{"compound": "ThAlCsS4", "space_group": "P2_1/m", "method": "r2SCAN+rVV10", "per-atom electron population of the occupied S(3p) states": 4.7, "normalized first moment of the occupied S 3p projected density of states about the VBM [eV]": -1.86}
{"compound": "CaHf3TiSe8", "space_group": "R-3m", "method": "r2SCAN+rVV10", "per-atom electron population of the occupied Hf(5d) states": 2.7, "per-atom electron population of the occupied Ti(3d) states": 2.8, "occupied Ti 3d band center relative to the Fermi level [eV]": -2.34, "per-atom electron population of the occupied Se(4p) states": 4.7, "occupied Se 4p band center relative to the Fermi level [eV]": -3.72}
{"compound": "C14H17N5", "space_group": "P-1", "method": "r2SCAN+rVV10", "per-atom electron population of the occupied C(2p) states": 2.8, "normalized first moment of the occupied C 2p projected density of states about the VBM [eV]": -5.62, "per-atom electron population of the occupied H(1s) states": 0.6, "normalized first moment of the occupied H 1s projected density of states about the VBM [eV]": -6.12, "per-atom electron population of the occupied N(2p) states": 3.6, "normalized first moment of the occupied N 2p projected density of states about the VBM [eV]": -4.88}
{"compound": "In9YLa2", "space_group": "P4/mmm", "method": "r²SCAN", "per-atom electron population of the occupied In(5s) states": 1.1, "occupied In 5s band center relative to the Fermi level [eV]": -5.21, "per-atom electron population of the occupied In(5p) states": 1.8, "occupied In 5p band center relative to the Fermi level [eV]": -2.67}
{"compound": "Ti2Sc2Sb2N", "space_group": "I4/mmm", "method": "r²SCAN", "per-atom electron population of the occupied Sb(5p) states": 3.9, "occupied Sb 5p band center relative to the Fermi level [eV]": -3.61, "per-atom electron population of the occupied N(2p) states": 4.2, "occupied N 2p band center relative to the Fermi level [eV]": -5.11}
{"compound": "pyrochlore Sc2Mn2O7", "method": "r2SCAN+U", "per-atom electron population of the occupied Mn(3d) states": 4.7, "normalized first moment of the occupied Mn 3d projected density of states about the VBM [eV]": -3.76, "per-atom electron population of the occupied Sc(3d) states": 1.1, "normalized first moment of the occupied Sc 3d projected density of states about the VBM [eV]": -2.99, "per-atom electron population of the occupied O(2p) states": 5.0, "normalized first moment of the occupied O 2p projected density of states about the VBM [eV]": -2.71}
{"compound": "CsGeB3O7", "space_group": "Pna2_1", "method": "r²SCAN", "per-atom electron population of the occupied B(2p) states": 1.1, "normalized first moment of the occupied B 2p projected density of states about the VBM [eV]": -4.84, "per-atom electron population of the occupied O(2p) states": 5.0, "normalized first moment of the occupied O 2p projected density of states about the VBM [eV]": -2.75}
{"compound": "C18H17NO3S", "space_group": "P-1", "method": "r2SCAN+rVV10", "per-atom electron population of the occupied C(2p) states": 2.7, "normalized first moment of the occupied C 2p projected density of states about the VBM [eV]": -5.49, "per-atom electron population of the occupied H(1s) states": 0.6, "normalized first moment of the occupied H 1s projected density of states about the VBM [eV]": -6.09, "per-atom electron population of the occupied O(2p) states": 4.3, "normalized first moment of the occupied O 2p projected density of states about the VBM [eV]": -4.58}
{"compound": "La2AuZn4Si3", "space_group": "P-4m2", "method": "r²SCAN", "per-atom electron population of the occupied Zn(3d) states": 9.9, "occupied Zn 3d band center relative to the Fermi level [eV]": -7.95, "per-atom electron population of the occupied Si(3p) states": 3.5, "occupied Si 3p band center relative to the Fermi level [eV]": -3.25}
{"compound": "Sn4Au3CaBa2", "space_group": "P-4m2", "method": "r²SCAN", "per-atom electron population of the occupied Sn(5p) states": 3.3, "occupied Sn 5p band center relative to the Fermi level [eV]": -2.17}
{"compound": "SnCoZrLi", "space_group": "F-43m", "method": "r²SCAN", "per-atom electron population of the occupied Sn(5p) states": 3.3, "normalized first moment of the occupied Sn 5p projected density of states about the VBM [eV]": -2.83}
{"compound": "GdH3", "space_group": "P-3c1", "method": "r²SCAN", "per-atom electron population of the occupied Gd(5d) states": 1.9, "normalized first moment of the occupied Gd 5d projected density of states about the VBM [eV]": -3.40, "per-atom electron population of the occupied Gd(4f) states": 7.1, "normalized first moment of the occupied Gd 4f projected density of states about the VBM [eV]": -4.67, "per-atom electron population of the occupied H(1s) states": 1.2, "normalized first moment of the occupied H 1s projected density of states about the VBM [eV]": -3.61}
{"compound": "Eu3LiO4", "space_group": "Pnma", "method": "r²SCAN", "per-atom electron population of the occupied Eu(5d) states": 1.0, "occupied Eu 5d band center relative to the Fermi level [eV]": -4.49, "per-atom electron population of the occupied Eu(4f) states": 6.7, "occupied Eu 4f band center relative to the Fermi level [eV]": -0.51, "per-atom electron population of the occupied O(2p) states": 4.9, "occupied O 2p band center relative to the Fermi level [eV]": -4.22}
{"compound": "AgTmSe2", "space_group": "P2_12_12_1", "method": "r²SCAN", "per-atom electron population of the occupied Ag(4d) states": 9.8, "normalized first moment of the occupied Ag 4d projected density of states about the VBM [eV]": -3.60, "per-atom electron population of the occupied Tm(5d) states": 1.8, "per-atom electron population of the occupied Se(4p) states": 4.8, "normalized first moment of the occupied Se 4p projected density of states about the VBM [eV]": -2.78}
{"compound": "FeGdCsO3", "space_group": "P2_1/m", "method": "r2SCAN+U", "per-atom electron population of the occupied Fe(3d) states": 6.2, "normalized first moment of the occupied Fe 3d projected density of states about the VBM [eV]": -4.05, "per-atom electron population of the occupied O(2p) states": 5.1, "normalized first moment of the occupied O 2p projected density of states about the VBM [eV]": -3.26}
{"compound": "InFe4BaO7", "space_group": "P2_1", "method": "r2SCAN+U", "per-atom electron population of the occupied In(5p) states": 0.7, "normalized first moment of the occupied In 5p projected density of states about the VBM [eV]": -5.00, "per-atom electron population of the occupied O(2p) states": 5.2, "normalized first moment of the occupied O 2p projected density of states about the VBM [eV]": -3.96}
{"compound": "Ti3GeN", "space_group": "Cmcm", "method": "r²SCAN", "per-atom electron population of the occupied N(2p) states": 4.1, "occupied N 2p band center relative to the Fermi level [eV]": -5.32}
{"compound": "BiAg4F10", "space_group": "I4/m", "method": "r²SCAN", "per-atom electron population of the occupied Ag(4d) states": 9.5, "occupied Ag 4d band center relative to the Fermi level [eV]": -1.97, "per-atom electron population of the occupied Bi(6s) states": 1.9, "occupied Bi 6s band center relative to the Fermi level [eV]": -7.37, "per-atom electron population of the occupied Bi(6p) states": 0.9, "occupied Bi 6p band center relative to the Fermi level [eV]": -4.48}
{"compound": "C6H2Cl4InN2S4", "space_group": "Cmcm", "method": "r2SCAN+rVV10", "per-atom electron population of the occupied In(5s) states": 0.8, "normalized first moment of the occupied In 5s projected density of states about the VBM [eV]": -7.63, "per-atom electron population of the occupied In(5p) states": 0.8, "normalized first moment of the occupied In 5p projected density of states about the VBM [eV]": -4.12, "per-atom electron population of the occupied C(2p) states": 2.6, "normalized first moment of the occupied C 2p projected density of states about the VBM [eV]": -6.26}
{"compound": "Cs2Ni3VF12", "space_group": "R-3m", "method": "r2SCAN+U", "per-atom electron population of the occupied Cs(5p) states": 6.0, "normalized first moment of the occupied Cs 5p projected density of states about the VBM [eV]": -6.42, "per-atom electron population of the occupied Ni(3d) states": 8.1, "normalized first moment of the occupied Ni 3d projected density of states about the VBM [eV]": -2.06, "per-atom electron population of the occupied V(3d) states": 2.7, "normalized first moment of the occupied V 3d projected density of states about the VBM [eV]": -4.58}
{"compound": "UPaK2Se4", "space_group": "P2/m", "method": "r2SCAN+rVV10", "per-atom electron population of the occupied K(3p) states": 6.0, "occupied K 3p band center relative to the Fermi level [eV]": -15.26, "per-atom electron population of the occupied Pa(6d) states": 2.5, "per-atom electron population of the occupied Pa(5f) states": 1.8, "occupied Pa 5f band center relative to the Fermi level [eV]": -1.02, "per-atom electron population of the occupied U(6d) states": 2.2}
{"compound": "TcReTa6", "space_group": "I4/mmm", "method": "r²SCAN", "per-atom electron population of the occupied Ta(5d) states": 4.0, "occupied Ta 5d band center relative to the Fermi level [eV]": -2.12, "per-atom electron population of the occupied Re(5d) states": 6.0, "occupied Re 5d band center relative to the Fermi level [eV]": -2.58, "per-atom electron population of the occupied Tc(4d) states": 6.1, "occupied Tc 4d band center relative to the Fermi level [eV]": -2.47}
{"compound": "Cu4PdCa2Ge3", "space_group": "P-4m2", "method": "r²SCAN", "per-atom electron population of the occupied Pd(4d) states": 9.5, "occupied Pd 4d band center relative to the Fermi level [eV]": -2.99, "per-atom electron population of the occupied Cu(3d) states": 9.7, "occupied Cu 3d band center relative to the Fermi level [eV]": -3.28, "per-atom electron population of the occupied Ge(4s) states": 1.6, "occupied Ge 4s band center relative to the Fermi level [eV]": -8.71}
{"compound": "RuGaBiO6", "space_group": "P4_2nm", "method": "r²SCAN", "per-atom electron population of the occupied Ga(4p) states": 0.7, "normalized first moment of the occupied Ga 4p projected density of states about the VBM [eV]": -4.92, "per-atom electron population of the occupied Ru(4d) states": 5.7, "normalized first moment of the occupied Ru 4d projected density of states about the VBM [eV]": -3.57, "per-atom electron population of the occupied O(2p) states": 4.9, "normalized first moment of the occupied O 2p projected density of states about the VBM [eV]": -3.65}
{"compound": "Al3RuMg2", "space_group": "P6_3/mmc", "method": "r²SCAN", "per-atom electron population of the occupied Ru(4d) states": 7.9, "occupied Ru 4d band center relative to the Fermi level [eV]": -2.18, "per-atom electron population of the occupied Al(3p) states": 2.6, "occupied Al 3p band center relative to the Fermi level [eV]": -3.62}
{"compound": "C9H14ClN3O3", "space_group": "P2_1", "method": "r2SCAN+rVV10", "per-atom electron population of the occupied N(2p) states": 3.4, "normalized first moment of the occupied N 2p projected density of states about the VBM [eV]": -5.54, "per-atom electron population of the occupied Cl(3p) states": 5.7, "normalized first moment of the occupied Cl 3p projected density of states about the VBM [eV]": -0.43}
{"compound": "PdCs2Po2", "space_group": "Immm", "method": "r2SCAN+rVV10", "per-atom electron population of the occupied Cs(5p) states": 6.0, "normalized first moment of the occupied Cs 5p projected density of states about the VBM [eV]": -9.25, "per-atom electron population of the occupied Pd(4d) states": 9.3, "normalized first moment of the occupied Pd 4d projected density of states about the VBM [eV]": -2.23, "per-atom electron population of the occupied Po(6p) states": 4.7, "normalized first moment of the occupied Po 6p projected density of states about the VBM [eV]": -1.84}
{"compound": "Bi2Y2O7", "space_group": "Cm", "method": "r²SCAN", "per-atom electron population of the occupied O(2p) states": 4.9, "normalized first moment of the occupied O 2p projected density of states about the VBM [eV]": -1.95}
{"compound": "Y2O2Te", "space_group": "I4/mmm", "method": "r²SCAN", "per-atom electron population of the occupied Y(4d) states": 1.4, "normalized first moment of the occupied Y 4d projected density of states about the VBM [eV]": -4.09, "per-atom electron population of the occupied O(2p) states": 4.9, "normalized first moment of the occupied O 2p projected density of states about the VBM [eV]": -4.10, "per-atom electron population of the occupied Te(5s) states": 1.7, "normalized first moment of the occupied Te 5s projected density of states about the VBM [eV]": -10.58}
{"compound": "CsRb3Mg2Sn2", "space_group": "Pm", "method": "r²SCAN", "per-atom electron population of the occupied Sn(5p) states": 4.1, "normalized first moment of the occupied Sn 5p projected density of states about the VBM [eV]": -0.75}
{"compound": "InPt5Mg2", "space_group": "Pbam", "method": "r²SCAN", "per-atom electron population of the occupied Pt(5d) states": 9.2, "occupied Pt 5d band center relative to the Fermi level [eV]": -3.04, "per-atom electron population of the occupied In(5s) states": 1.2, "occupied In 5s band center relative to the Fermi level [eV]": -6.73, "per-atom electron population of the occupied In(5p) states": 2.5, "occupied In 5p band center relative to the Fermi level [eV]": -3.88}
{"compound": "Ag3AsO4", "space_group": "P-43n", "method": "r²SCAN", "per-atom electron population of the occupied Ag(4d) states": 9.9, "normalized first moment of the occupied Ag 4d projected density of states about the VBM [eV]": -2.20, "per-atom electron population of the occupied As(4s) states": 0.5, "normalized first moment of the occupied As 4s projected density of states about the VBM [eV]": -9.63, "per-atom electron population of the occupied As(4p) states": 1.2, "normalized first moment of the occupied As 4p projected density of states about the VBM [eV]": -6.08}